DFT results

Crystal	Space group	Case	measured	Theory	Remark	Result
HfSn2S6	No. 148	at p = 0.5 GPa	-	optB88-vdW	without LO-TO splitting	highest optical phonon frequency at Γ 320 1/cm
In5SnSb3Te	No. 1	-	-	MACE-MPA-0+D3(BJ) (machine-learned potential)	-	ΔHf -0.06 eV per atom
Ge3Si3C2	No. 25	-	-	HSE12s	-	calculated band gap 0.30 eV
Ni2Te	No. 63	under biaxial strain of +1.5% in the (010) plane, other dimensions fixed	-	rVV10	without LO-TO splitting	highest optical phonon frequency at Γ 250 1/cm
AgAuAs2O4	Pm	-	-	HSE06	-	calculated band gap 2.25 eV
BaZnSi	P63/mmc	-	-	HSE06	-	average DOS within approximately ±0.2 eV of the Fermi level 0.130 states/eV per atom
AlGa2NAs2	Imm2	+2.25% uniaxial strain along [100]	-	r2SCAN	doubtful: the gap is so narrow that the bands may be crossed or inverted	calculated direct band gap 0.114 eV
CaS	P63/mmc	-1% uniaxial strain along [11-20]	unstrained CaS (phase not stated): smallest direct gap = 5.34 eV (2 K, at X)	rSCAN	-	calculated direct band gap 3.253 eV
InAl2GaAsBi3	No. 6	at p = 2 GPa	-	SOGGA	-	average volume per atom 29.3 A^3/atom
CaLaRh2	No. 225	-	-	HSE06	without LO-TO splitting	highest optical phonon frequency at Γ 208 1/cm
Ca3AsBr3	No. 221	-	-	MS0	-	average volume per atom 30.3 A^3/atom
AuPdSb	No. 216	-	-	PET-OMat-S (machine-learned potential)	doubtful: the cell is unstable against strain in DFT	C11 80.16 GPa; C12 104.4 GPa; C44 -28.63 GPa
ScO2	P-1	+1% uniaxial strain along [001]	-	MACE-MPA-0 (machine-learned potential)	-	energy difference ΔE with respect to the unstrained lattice 0.290 meV/atom; σ_uniaxial (tensile > 0) 0.834 GPa
half-Heusler CoNbSb	-	-	-	HSE06	-	calculated band gap 0.00 eV
Ti3CoIr2Al6	No. 65	at p = 5 GPa	-	r2SCAN	-	average volume per atom 14.1 A^3/atom
Ti3SbGa2N2	No. 156	-	-	LDA	-	average DOS within approximately ±0.2 eV of the Fermi level 0.538 states/eV per atom
CdHgTe2	No. 115	1/1 superlattice	-	r2SCAN+D3(BJ)+SOC	-	average volume per atom 34.5 A^3/atom
Rb2LiBi	Cmcm	+2% biaxial strain in the (001) plane, other dimensions held	-	PET-OMat-S (machine-learned potential)	-	energy difference ΔE with respect to the unstrained lattice 2.570 meV/atom; direction-averaged in-plane stress σip (positive for tension) 0.464 GPa
CuSi2P3	Imm2	at 6 GPa	-	r2SCAN	-	lattice parameter a 3.622 Å; b-axis length 10.85 Å; cell length c 5.169 Å; crystallographic density Dx 3.478 g/cm3; mean nearest-neighbour distance 2.198 Å; shortest Cu–X distance (X in the first shell) 2.216 Å
MgTaIrZn	F-43m	-	-	r2SCAN	-	crystallographic density Dx 12.38 g/cm3; mean nearest-neighbour distance 2.722 Å; lattice parameter a 6.286 Å; average distance from the Ta site to its 8 nearest neighbors 2.722 Å
CaLaPd2As2	P-3m1	-	-	PET-OMat-S (machine-learned potential)	-	ΔHf -1.12 eV per atom
CaRu2S5O	No. 8	-	-	r2SCAN	-	aggregate shear-wave velocity VS 3.159 km s⁻¹; Debye temperature from elastic constants 409.6 K
Zr4PdAu	Cmmm	-	-	SevenNet-l3i5 (machine-learned potential)	without LO-TO splitting	highest optical phonon frequency at Γ 182 1/cm
NbMo2	No. 129	-	-	PBEsol	-	average DOS within approximately ±0.2 eV of the Fermi level 0.558 states/eV per atom; arithmetic mean of the Voigt and Reuss shear moduli 99.35 GPa; aggregate Young's modulus Y (VRH) 262.5 GPa; C11 430.8 GPa; C12 161.2 GPa; C13 152.9 GPa
TaTi5C3	No. 157	-	-	HSEsol	-	average volume per atom 12.9 A^3/atom
ScInN2	No. 160	-	-	PBEsol	-	ΔHf -0.84 eV per atom
Cu2ZnIn2Se5	Cm	on the lattice of Cu2CdIn2Se5	-	PBEsol	without LO-TO splitting	highest optical phonon frequency at Γ 214 1/cm
Sn2SeS3	C2	-	-	r2SCAN	-	crystallographic density Dx 3.820 g/cm3; mean nearest-neighbour distance 2.434 Å; lattice parameter a 11.59 Å; b-axis length 5.931 Å; cell length c 6.026 Å; cell angle beta (conventional cell) 120.0 degrees
CsCl-type RuSi	Pm-3m	-3.6% uniaxial strain along [111]	unstrained RuSi (α, CsCl type, Pm-3m): a = 2.9 Å; unstrained RuSi (β, B2, Pm-3m): density = 8.5 g/cm³	r2SCAN	-	lattice parameter a 2.906 Å; crystallographic density Dx 8.753 g/cm3; mean nearest-neighbour distance 2.432 Å; shortest Si–X distance (X in the first shell) 2.432 Å; longest Si bond length in the first coordination shell 2.544 Å; average lateral strain 1.403 %
Pt3InSb	No. 187	-	-	PBEsol	-	average volume per atom 18.9 A^3/atom
SrF2	No. 189	cell parameters taken from BaF2	-	HSE06	-	calculated band gap 7.93 eV
InBr2I	No. 2	at p = 2 GPa	-	r2SCAN+D3(BJ)	-	lattice parameter a 7.077 Å; b-axis length 6.745 Å; cell length c 7.407 Å; crystallographic density Dx 5.151 g/cm3; mean nearest-neighbour distance 2.563 Å; average distance from the In site to its 2 nearest neighbors 2.521 Å